non-crystalline InGaZnO4, O atom (bonded to 2 In, 1 Ga and 1 Zn; 3.29 Å from the defect) at an O vacancy (charge 0; the missing O was bonded to 1 In and 3 Zn; nearest metals Zn at 1.7 Å, Zn at 1.9 Å, In at 2.0 Å, Zn at 2.5 Å and Ga at 3.5 Å)
functional: r2SCAN meta-GGA
remark: such values missed their lab check; a learned potential made the glass; it may ionize in a larger cell
quadrupole coupling C_Q of ¹⁷O: 1.46 MHz
field-gradient asymmetry η: 0.31